First-principles data

[HSE06-D3(BJ)//r2SCAN+rVV10] non-crystalline SiO2 with 4.1 surface OH groups per square nanometer, reaction [C5H9O2]* + Ru(tmm)(CO)3 → [C5H9O2]Ru(tmm)(CO)2* + CO (Ru(tmm)(CO)3 = tricarbonyl(trimethylenemethane)ruthenium) at a full inhibitor layer of pivalic acid (bound by tBuCOOH + OH* → C5H9O2* + H2O; 2.8 per nm²), surface cell area 1.45 nm² (remark: not checked against measurements; one patch of a glass that a learned potential made; the slab has a lower form): ΔE_rxn (separated reactants → adsorbed products) = 1.11 eV, reaction energy from the separated reactants to the separated products = 1.25 eV